Computed values

r²SCAN run on Sr2MgNbO6 (Fm-3m) finished: colour CIELAB (L*) = 31, colour CIELAB (a*) = -3, colour CIELAB (b*) = -10, colour CIELAB (C*) = 11
r²SCAN run on Hf2MoAl (Fm-3m, No. 225) finished: colour CIELAB (L*) = 74, colour CIELAB (a*) = 5, colour CIELAB (b*) = -4, colour CIELAB (C*) = 6
r²SCAN run on Mg2HfPd9 (P4/mmm, No. 123) finished: colour CIELAB (L*) = 83, colour CIELAB (a*) = -7, colour CIELAB (b*) = -2, colour CIELAB (C*) = 7
r²SCAN run on Sr2ZnIn (Fm-3m, No. 225) finished: colour CIELAB (L*) = 82, colour CIELAB (a*) = -1, colour CIELAB (b*) = -6, colour CIELAB (C*) = 6
r²SCAN run on NiAuSn2 (Pmmn, No. 59) finished: colour CIELAB (L*) = 84, colour CIELAB (a*) = 1, colour CIELAB (b*) = 3, colour CIELAB (C*) = 3
r²SCAN run on Ta5Nb3 (P4/mmm, No. 123) finished: colour CIELAB (L*) = 71, colour CIELAB (a*) = 5, colour CIELAB (b*) = -4, colour CIELAB (C*) = 7
r²SCAN+rVV10 run on Sr2La4Bi3O2 (I4/mmm, No. 139) finished: colour CIELAB (L*) = 63, colour CIELAB (a*) = -4, colour CIELAB (b*) = -9, colour CIELAB (C*) = 10
r²SCAN run on Y8Ru3Au2 (Cmmm, No. 65) finished: colour CIELAB (L*) = 77, colour CIELAB (a*) = -2, colour CIELAB (b*) = 4, colour CIELAB (C*) = 4
r²SCAN run on Ag3ZnGa3 (P63/m) finished: colour CIELAB (L*) = 92, colour CIELAB (a*) = 0.00, colour CIELAB (b*) = 0.00, colour CIELAB (C*) = 0.00
r²SCAN run on Sc4SiAsTe2 (P2/m, No. 10) finished: colour CIELAB (L*) = 68, colour CIELAB (a*) = 4, colour CIELAB (b*) = 2, colour CIELAB (C*) = 4
r²SCAN+U+rVV10 run on NiCrCl6 (P-31m, No. 162) finished: colour CIELAB (L*) = 40, colour CIELAB (a*) = 0.00, colour CIELAB (b*) = -9, colour CIELAB (C*) = 9
r²SCAN run on CuZn3Ga (Cmcm) finished: colour CIELAB (L*) = 88, colour CIELAB (a*) = -1, colour CIELAB (b*) = -4, colour CIELAB (C*) = 4
r²SCAN run on Sc3Ga4 (I4/mmm, No. 139) finished: colour CIELAB (L*) = 74, colour CIELAB (a*) = 3, colour CIELAB (b*) = -3, colour CIELAB (C*) = 4
r²SCAN run on Sc3IrZn (Cmcm, No. 63) finished: colour CIELAB (L*) = 72, colour CIELAB (a*) = 7, colour CIELAB (b*) = 10, colour CIELAB (C*) = 13
r²SCAN run on BaAg6Sb2 (P4/mmm, No. 123) finished: colour CIELAB (L*) = 74, colour CIELAB (a*) = -3, colour CIELAB (b*) = -2, colour CIELAB (C*) = 3
r²SCAN run on MnNiP4 (P2/m, No. 10) finished: colour CIELAB (L*) = 76, colour CIELAB (a*) = 0.00, colour CIELAB (b*) = 5, colour CIELAB (C*) = 5